trigonal magnesium iodide in P3m1, S-for-I substitution (S_{I}) (site 3 of 6), 1/24 substitution | r2SCAN+D4 | substitution energy 1.74 eV
hexagonal Mg₂Ge₃O₈ in P6₃mc, Cu-for-Mg substitution (Cu_{Mg}) (4-fold site), 1/4 substitution | PBEsol | substitution energy 5.15 eV
tetragonal Ag₂MnI₄ in P4̄2m, Ga-for-Mn substitution (Ga_{Mn}), 1/4 substitution | r2SCAN+D3(BJ) | substitution energy 1.82 eV
rhombohedral Sc₄PdNi₂Cu in R3̄m, Cd-for-Pd substitution (Cd_{Pd}), 1/4 substitution | AM05 (remark: doubtful: it includes the strain energy of another functional's geometry) | substitution energy 1.54 eV
tetragonal Mg₂In₉Bi in P4/mmm, Ca-for-Mg substitution (Ca_{Mg}), 1/4 substitution | r2SCAN | substitution energy -1.33 eV
cubic Ti₆PtSn in Pm3̄, Au-for-Pt substitution (Au_{Pt}), 1/4 substitution | MACE-MPA-0 (machine-learned potential) | substitution energy 1.24 eV
orthorhombic ordered In₀.₂₅Ga₀.₇₅P₀.₅As₀.₅ in Amm2, Sn-for-As substitution (Sn_{As}), 1/8 substitution | mBEEF (remark: doubtful: it includes the strain energy of another functional's geometry) | substitution energy 1.94 eV
orthorhombic Cu₂CdSiS₄ in Pmn2₁, Ge-for-Si substitution (Ge_{Si}), 1/4 substitution | r2SCAN | substitution energy 0.98 eV
alpha-ThSi2-type calcium disilicide, Cd-for-Ca substitution (Cd_{Ca}), 1/18 substitution | MS-PBEl (remark: doubtful: it includes the strain energy of another functional's geometry) | substitution energy 2.91 eV
trigonal Hf₈Al₂C₃N₃ in P3̄m1, P-for-N substitution (P_{N}) (site 2 of 2), 1/9 substitution | PBEsol | substitution energy 2.66 eV
rhombohedral Cr₂MoVO₆ in R3, Au-for-Cr substitution (Au_{Cr}) (site 2 of 2), 1/8 substitution | PBEsol | substitution energy 5.13 eV
trigonal FrKAg₂Te₂ in P3̄m1, Cl-for-Te substitution (Cl_{Te}), 1/8 substitution | BEEF-vdW (remark: doubtful: it includes the strain energy of another functional's geometry) | substitution energy -0.03 eV
Y4SbBi3 in P2/c, Se substituting for Bi (site 3 of 3), 1 in 12 | r2SCAN | substitution energy -1.77 eV
tetragonal Ga₆P₅As in P4̄m2, S-for-P substitution (S_{P}) (site 3 of 3), 1/20 substitution | r2SCAN | substitution energy 0.76 eV
stannite Cu2CdSnS4 in I-42m, Te substituting for Cu, 1 in 8 | PBEsol (remark: doubtful) | substitution energy 2.31 eV
triclinic Hf₃Nb₄C₂N₅ in P1, P-for-N substitution (P_{N}) (site 3 of 5), 1/10 substitution | PBEsol (remark: doubtful: two programs disagree under PBEsol) | substitution energy 3.36 eV